Computed values

Ba4RhAsCl2 (space group P2/m) by GGA-PBEsol → K_0 31 GPa
SiGe (space group P-3m1) by EV93 → calculated band gap 0.47 eV; vs experiment: Si0.5Ge0.5 (alloy, amorphous): optical gap 1.43 eV (film, hydrogenated a-Si,Ge:H, about 50 at.% Ge, magnetron sputtered, Tauc plot)
CaCdCu4O6 (space group Pmm2) by GGA-PBEsol → formation energy -1.06 eV atom⁻¹
ScAl3Ga2N6 (space group P3m1) by GGA-PBEsol → m_e* 1.01 m₀
MgHg3SeTe3 (space group R3m), on the lattice of CdHg3SeTe3 by HSE → calculated band gap 0.66 eV
In5AlAs6 (space group P3m1), -2.25% [1-100] uniaxial strain, lateral dimensions fixed by PET-MAD-S 1.6+D3(BJ) (machine-learned potential) → lowest q = 0 optical phonon frequency ν_opt (minus sign if imaginary) 28.16 cm-1
K2PbBr4 (space group C2/m) by PET-MAD-S 1.6 (machine-learned potential) → mean atomic volume 36.3 Å³/atom
silver lanthanum molybdate (LaAgMo2O8) (space group I-4) by r²SCAN+rVV10 → mean atomic volume 13.7 Å³/atom
ScPSe (space group I4/mmm) by SOGGA11 → mean atomic volume 18.2 Å³/atom
AgRh2Si (space group P4/mmm) by GGA-PBEsol → D(E) averaged from about 0.2 eV below to about 0.2 eV above E_F 0.459 states/eV per atom, average electron speed at the Fermi level 5.236 10⁵ m/s, Hill shear modulus 78.15 GPa, E_VRH 207.4 GPa, C11 346.8 GPa, C12 132.3 GPa
AgBGeO4 (space group I-4) by evGW0@PBEsol → calculated minimum direct band gap 4.974 eV
LiZnPO4 (space group I-4) by PET-OMAD-S+D3(BJ) (machine-learned potential) → C44 37.79 GPa, VRH Poisson's ratio 0.340, longitudinal wave velocity of the polycrystalline aggregate 5.443 km/s, shear sound speed (polycrystalline) 2.679 km/s, elastic Debye temperature θ_D 396.4 K
Ti4CN3 (space group Pmmm), on the lattice of Zr4CN3 by r²SCAN → D(E) averaged from about 0.2 eV below to about 0.2 eV above E_F 0.546 states/eV per atom
TiAgGa (space group Amm2) by r²SCAN → density 7.646 g/cm^3, mean nearest-neighbour (NN) spacing 2.666 Å, cell length a 2.906 Å, b-axis length 4.412 Å, unit-cell parameter c 7.639 Å, mean distance d_avg of the 14 nearest atoms from the Ti site 2.928 Å
BaMnRhP2 (space group I-4m2) by r²SCAN+rVV10 → formation energy -0.95 eV atom⁻¹
Pb3SnS2Se2 (space group R-3m) by HISS+SOC → calculated band gap 0.20 eV
ZrTaB4 (space group P6/mmm), 1 + 1 superlattice by r²SCAN → basal-plane resistivity due to electron-phonon scattering at 300 K 5.952 micro-ohm cm, phonon-limited resistivity along the c axis at 300 K 7.348 micro-ohm cm, electron-phonon interaction constant lambda 0.391, electron MFP at 300 K 14.99 nm
Pd3Zn (space group I4/mmm) by HSE → D(E) averaged from about 0.2 eV below to about 0.2 eV above E_F 0.356 states/eV per atom, average electron speed at the Fermi level 4.000 10⁵ m/s
AlAg2InO4 (space group P-3m1) by GGA-PBEsol → lowest q = 0 optical phonon frequency ν_opt (minus sign if imaginary) 34.42 cm-1, ε_∞ (isotropic average) 5.934, c-axis κ_lat at 300 K 17.73 W/(m·K), directionally averaged long-wavelength refractive index 2.436
Pd7In (space group I4/mmm), +2% strain applied along the [100] axis by PET-MAD-S 1.6 (machine-learned potential) → mean atomic volume 15.5 Å³/atom
NaSnSb (space group R3m) by vdW-DF2 (remark: doubtful: it relaxed to a cell whose proportions differ from the given one's by over 8%) → formation energy -0.30 eV atom⁻¹
Rh2CdMg3 (space group Cmmm) by r²SCAN+D3(BJ) → mean atomic volume 15.9 Å³/atom
GaAlB2As4 (space group Amm2) by GGA-PBEsol (remark: doubtful) → ε_∞ (isotropic average) 12.28, lattice thermal conductivity (κ_xx + κ_yy + κ_zz)/3 at 300 K 47.88 W/(m·K), orientation-averaged phonon thermal conductivity at 300 K for isotopically pure material 49.52 W/(m·K), directionally averaged long-wavelength refractive index 3.504
In2AlGaS4 (space group I-42m), on the lattice of In2AlGaSe4 by rMGGAC → D(E) averaged from about 0.2 eV below to about 0.2 eV above E_F 0.056 states/eV per atom